DFT results

We ran HSEsol on hexagonal TiAl₂(101̄0) surface (#194) (13.2 Å film) and found that its WF is 4.10 eV.